Computed values

tetragonal Mn2B in I4/mcm / DFT-r2SCAN / density: 7.30 g/cm^3 / E_hull (compound itself excluded from the hull): 40 meV per atom / cohesion energy: 4.49 eV/atom / DOS at EF: 0.30 per eV per atom [observed: density = 7.2 g/cm³ (tetragonal, 298 K)]
trigonal Al2Co2Si in P-3m1 / DFT-r2SCAN / heat of formation: -0.45 eV/atom
10H-SiC in P3m1, Cu(Si) center / the study of a defect (r2SCAN, against HSE06's band edges) / E_f(defect) at EF = (EV + EC)/2 for the most favorable chemical potentials: 4.67 eV
Sr17CaCu18P18 in P-3m1 / DFT-HSE06 / volume: 20.8 Å3/atom